Calculated properties

1. a Ge dangling bond (backed by two Ge and one O) with added Cl near the interface of Al2O3 on Ge(001), 0.2 Å into the Ge from interface 2, the lower (001) face of Ge against Al2O3: TASK (remark: one site in one model; one charge is only metastable; a lower structure may be missing; the same calculation in HSE06 missed its lab check) energy of the 0/-1 charge transition level above the valence-band maximum of germanium 0.92 eV, energy of the 0/-2 charge transition level above the valence-band maximum of germanium 0.87 eV, energy of the -1/-2 charge transition level above the valence-band maximum of germanium 0.81 eV
2. missing O atom near the interface of a GeO$_2$ film on Ge(110), 5.2 Å from interface 1 in a-GeO$_2$, coordinated by 2 Ge: hybrid DFT (HSE06) (remark: one site in one model; one charge is only metastable; this method missed its lab check) energy of the +2/+1 charge transition level above the valence-band maximum of germanium -0.31 eV, thermodynamic transition level (+2/+1), energy below the conduction band minimum of Ge 0.98 eV, ε(+2/+1) − E$_{VBM}$, a-GeO$_2$ 2.98 eV, (+2/+1) charge transition level below the CBM of amorphous GeO$_2$ 2.21 eV, energy of the +2/0 charge transition level above the valence-band maximum of germanium -0.98 eV, thermodynamic transition level (+2/0), energy below the conduction band minimum of Ge 1.65 eV
3. missing O atom near the interface of a HfO$_2$ film on Ge(001), 0.4 Å into the amorphous HfO2 from interface 1, the upper (001) face of Ge against HfO2, at a site bonded to 2 Ge + 1 Hf: TASK (remark: one site in one model; a metastable level in HSE06; includes a wider rearrangement of the stack; the same calculation in HSE06 missed its lab check) energy of the -1/-2 charge transition level above the valence-band maximum of germanium 0.55 eV